Computed values

- Mg2Ir2Si (100) surface (P4/mbm), 9.1 Å slab: r2SCAN surface energy 1.94 J/m2
- Ag2HgGeTe4 (I-4), Pt dopant on an Ag site (Pt_Ag) (site 1 of 2), substitution level 1/8: MACE-MPA-0+D3(BJ) (machine-learned potential) substitution energy 0.16 eV
- FeCo3 (I4/mmm), neutral O interstitial defect (O_i), supercell size: 32 atoms: BEEF-vdW density of states within about 0.4 eV of the Fermi level 1.030 states/eV per atom, spin polarisation near the Fermi level -47.47 %, largest spin moment on one atom 2.595 μB
- In2TeSe (P-3m1): evGW@r²SCAN computed widest gap near the Fermi level 0.954 eV, computed gap between filled and empty levels 0.954 eV
- Ti2Mo8Ge3Si3 (P1), neutral Ti-site vacancy (V_Ti), supercell size: 32 atoms: LDA density of states within about 0.4 eV of the Fermi level 0.586 states/eV per atom
- GeSi3 (P31m), neutral Ge-site vacancy (V_Ge) (site 1 of 2), 72-atom supercell, Si-rich conditions: HSE06 (remark: doubtful: it includes the strain energy of another functional's geometry) formation energy 4.27 eV
- Nb3Ni5Sb5 (C2), neutral Ni-on-Sb antisite (Ni_Sb) (site 2 of 3), supercell size: 26 atoms, reference: pure elements: PET-OMat-S (machine-learned potential) formation energy 2.59 eV
- Ti3VFe4 (P4/mmm), Mo substituting for Fe (8-fold site), 1 in 16: r²SCAN+rVV10 (remark: doubtful: it includes the strain energy of another functional's geometry) substitution energy 0.59 eV
- Nb4Te3SeS4 (Pm): HSE06+D3(BJ) (remark: doubtful: it includes the strain energy of another functional's geometry) formation energy -0.87 eV/atom
- TiV2Mo (F-43m), (110) surface, 8.6 Å film: PBEsol work function 4.64 eV
- Mg3Y4Bi (11-20) surface (R-3m), 13.3 Å slab: HSE12s density of states within about 0.2 eV of the Fermi level 0.806 states/eV per atom
- La13Zn2 (P-1), neutral Zn-site vacancy (V_Zn), supercell size: 30 atoms: r²SCAN+D4 density of states within about 0.4 eV of the Fermi level 1.355 states/eV per atom
- hcp Fe (P63/mmc), Ag substituting for Fe, 1 in 36: PBEsol (remark: doubtful: it relaxed to a cell whose proportions differ from the given one's by over 8%) density of states within about 0.4 eV of the Fermi level 1.212 states/eV per atom, spin polarisation near the Fermi level 1.62 %, net spin moment of the cell 2.289 μB, largest spin moment on one atom 1.059 μB
- Ag4HgGe2S7 (Cc), Ga dopant on a Ge site (Ga_Ge) (site 1 of 2), substitution level 1/4: r2SCAN lattice constant a 17.63 Å, lattice constant b 6.822 Å, lattice constant c 10.58 Å, mean distance from the doped site to its 4 nearest neighbours 2.283 Å, change in volume per atom 0.113 %
- NaPd3Ge2 (Imma), Co dopant on a Pd site (Co_Pd) (site 2 of 2), substitution level 1/18: r2SCAN substitution energy 1.40 eV
- TaMoS3Se (Cm), nanosheet, 3-layer stack: r²SCAN+D3(BJ) density of states within about 0.2 eV of the Fermi level 0.476 states/eV per atom